Calculated properties

compound, system, method, remark, length of the shortest adsorbate-to-surface Al-Pd bond [Å], length of the shortest adsorbate-to-surface C-Pd bond [Å], largest Δr(Al–C) upon adsorption [Å]
AlMe3 adsorbed on bare Pd(111), "coverage 0.95 × 10¹⁴ cm⁻², molecular state", r2SCAN+rVV10, "partly dissociated, with a bond stretched by over 18%", 2.40, 2.13, 0.369